Crystal	Symmetry	System	Theory	Remark	Computed E_gap [eV]	experiment
AsPbPd5	#123	(001) biaxial strain, ε = -0.8%	AM05	-	0.00	-
V3Ge	Pm-3n	on the lattice of V3Sn	rSCAN	-	0.00	unstrained V3Ge (A15, Pm-3n): band gap = 0 eV (a metal, no gap)
C6N4	#14	-	DD-RSH-CAM	-	4.70	-
NiB4	R-3m	-0.8% biaxial strain in the (0001) plane	LDA	-	0.00	-
Be3CdHg3S7	#160	under uniaxial strain of +1% in the [0001] direction, other dimensions fixed	HSE06	-	1.13	-
C2F6S2Te6Zn	#148	-	r2SCAN+D3(BJ)	doubtful: the gap is so narrow that the bands may be crossed or inverted	0.02	-
C16H20S2	#2	-	r2SCAN+D3(BJ)-ATM	-	2.70	-
I6Na2RbTl3	#12	-	HSE06	-	3.58	-
Co2O4PdSi	#42	(001) biaxial strain, ε = -1.5%	HSE06	-	1.22	-
Ca2Cd3Ga4Ni	#115	-	HSE06	-	0.00	-
Mg4O5Sr	#12	(001) biaxial strain, ε = +1.5%	r²SCAN	-	4.14	-
FeTaTe3	#11	spin-unpolarized	r2SCAN+D3(BJ)	-	0.00	-
MgAg2SnSe4	I-42m	-	LDA	-	0.00	-
C3H6CrN2O6	P21/m	-	HSE06	-	2.85	-
MgBeHg2Te4	P3m1	-	PBEsol+D3(BJ)	-	0.22	-
Rb2LaBiS4	P2/m	at 1 GPa	MGGAC	-	2.62	-